Calculations on a defect pair of an In substitutional on Hf and a Nb substitutional on Hf in monoclinic hafnium oxide (P21/c) (in its lowest form at each charge) with HSE06 hybrid DFT (remark: the supercell may bias an open shell's anisotropy; not checked against measurements) yield a lowest eigenvalue of the elastic dipole tensor in charge state -1, with the Fermi level at the VBM (positive for lattice expansion) of 0.1 eV, a middle principal elastic dipole moment at charge -1, Fermi level at VBM (sign convention: positive expands the crystal) of 1.7 eV and a P_max(q = -1, E_F = E_VBM), largest eigenvalue of the elastic dipole tensor (positive = expansion) of 5.0 eV.
With r2SCAN+rVV10, we obtain for a loss peak (mostly the O-H stretch of OH bonded to Si) in the infrared difference spectrum (after less before, reacting groups only, field normal to the surface, 20 cm-1 line width) of the step O-SiMe3* + SiH2(NEt2)2 → O-SiH2(NEt2)* + SiMe3(NEt2) (earlier: SiMe3(NMe2) binds at O-H and loses NMe2 as HNMe2) on hydroxylated (101) face of α-cristobalite SiO2 with 4.9 OH nm⁻² present as single silanols (1.6 nm² cell) (remark: such values missed their lab check in r2SCAN+rVV10; the product may have lower forms) a harmonic vibrational frequency of 3783 cm^-1.
With r2SCAN on HSE06 geometries, we obtain for a defect pair of a Ca substitutional on Al and a Cu interstitial defect in alpha-alumina (R-3c) (charge +1, spin 1/2, about C1 symmetry, nucleus: Cu with 6 O at 1.86 to 2.03 Å and 2 Al at 2.23 to 2.27 Å, part of the defect and with the most spin) (remark: transition-metal guests' couplings missed their lab check; the orbital term is left out, and may be large) a dipolar ⁶³Cu hyperfine coupling A_dip (A∥ = A_iso + 2A_dip) of 257 MHz.
Calculations on cleavage through a sheet of Sb on Si sites in the (100) plane of Si (Fd-3m) (1.69 Sb per nm² or 1 per 4 primitive cells of the plane, neutral cell, cut between atomic planes 1.36 Å apart) with r2SCAN meta-GGA yield a rigid decohesion energy at an opening of 0.25 Å of 0.257 J m-2, a rigid decohesion energy at an opening of 0.45 Å of 0.749 J m-2, a rigid decohesion energy at an opening of 0.57 Å of 1.115 J m-2, a rigid decohesion energy at an opening of 0.65 Å of 1.364 J m-2, a rigid decohesion energy at an opening of 0.9 Å of 2.059 J m-2 and a rigid decohesion energy at an opening of 1.4 Å of 3.035 J m-2.
With r2SCAN ΔSCF, we obtain for a defect pair of a S substitutional on C and a Si-on-C antisite in 4H-silicon carbide (4H polytype, charge 0, on the C site with 4 Si at 1.88 to 1.90 Å and the C site with 4 Si at 1.89 Å, atom: C with 4 Si at 1.84 to 1.90 Å, 3.2 Å from the defect) (remark: such values missed their lab check) a C 1s core-level shift relative to the same site in the perfect crystal of 0.32 eV, a C 1s core-level binding energy shift relative to the average over C sites in the perfect crystal of 0.29 eV, an initial-state component of the carbon 1s XPS chemical shift, referenced to the same crystallographic site in the defect-free host of 0.35 eV and a ΔE_B(C 1s) due to final-state effects (vs. the same site in the pristine host) of -0.03 eV.
Calculations on a defect pair of a Li substitutional on Al and a S substitutional on N in wurtzite aluminum nitride (charge 0, spin 1/2, about Cs symmetry, nucleus: Al with 4 N at 1.87 to 1.90 Å, 1.9 Å from the atom with the most spin, mean of 2 alike) with r2SCAN on HSE06 geometries (remark: the isotropic part lacks core polarization) yield a ²⁷Al isotropic hyperfine coupling constant of -26.5 MHz and an axial part b of the aluminum-27 hyperfine interaction (A∥ = A_iso + 2b) of 0.90 MHz.
With LAK on r2SCAN geometries, we obtain for a Zn atom (bonded to 5 O; 3.51 Å from the defect) at an O vacancy holding one H (charge -1; as H on metal; the missing O was bonded to 1 Ga and 2 Zn; nearest metals Ga at 1.8 Å, Zn at 1.9 Å, Zn at 2.5 Å, Ga at 2.9 Å and Zn at 3.4 Å) in amorphous In-Ga-Zn-O (In:Ga:Zn = 1:3:6) (remark: such values missed their lab check; a learned potential made the glass; it may ionize in a larger cell; metals trap two of the electrons, and in HSE06 such forms are almost never as stable as charge +1) a C_Q(⁶⁷Zn) of 17.9 MHz.
With PBEsol on HSE06 geometries, we obtain for a defect pair of a S substitutional on As and a Ga vacancy in zinc-blende gallium arsenide (F-43m) (charge 0, spin 1, about Cs symmetry, nucleus: Ga with 4 As at 2.44 to 2.47 Å, 2.44 Å from the atom with the most spin, mean of 2 alike) (remark: the ground state is unsure; the isotropic part lacks core polarization) an isotropic hyperfine parameter a(⁶⁹Ga) of -10.5 MHz and a dipolar hyperfine coupling T(⁶⁹Ga) (A∥ = A_iso + 2T) of 1.71 MHz.
With CCSD(T)//ωB97X-D3(BJ), we obtain for the gas-phase ion-pair formation e⁻ + GaBr3(SMe2) → GaBr3⁻ + Me2S⁺ + e⁻ (remark: not checked against measurements) a thermochemical reaction threshold ΔE(0 K) of 7.78 eV.
With r2SCAN meta-GGA, we obtain for Ta diffusion via vacancies in rhodium aluminide (RhAl) (Pm-3m) (on Al's site, paired with a vacancy of Al) a Bader charge on Ta in the most stable configuration of 1.51 e, a Ta magnetic moment in the lowest-energy configuration of 0 Bohr magnetons, a relaxation volume Ω_rel of the lowest-energy state of 0.7 Å^3, a d_min(Ta-Rh) in the lowest-energy configuration of 2.57 Å and a d_min(Ta-Al) in the lowest-energy configuration of 3.00 Å.
Calculations on a surface O atom (bonded to Ir, and to Mo of the adsorbate; 0.9 Å above the adsorbate-free surface's top heavy atom) beside reacted MoOCl4 (split into Cl3MoO (on Ir and O) and Cl (on Ir)) on Ir(111)-(2×2) with 0.25 ML of O in fcc sites (coverage 0.98 per nm²) with PBEsol ΔSCF on r2SCAN+rVV10 geometries (remark: its lab check passed, but had no case like this; other products may be lower) yield a BE(O 1s) relative to the Fermi edge with single-line experimental calibration of 530.53 eV.
Calculations on the reaction Rh(MeCp)(chd)* → Rh(MeCp)* + chd* on Rh(111) precovered with 10.2 H per nm² (1.57 nm² cell, chd: 1,3-cyclohexadiene) with harmonic transition-state theory on rev-vdW-DF2 (remark: this method missed its lab check on clean surfaces' barriers; the saddle is mainly another motion than the bond's breaking; may be too fast, as any rise to the separated fragments isn't counted) yield a log10 k_fwd (s⁻¹) at 200 °C of -1.5, a log10 k_fwd (s⁻¹) at 300 °C of 0.9 and a log10 k_fwd (s⁻¹) at 400 °C of 2.7.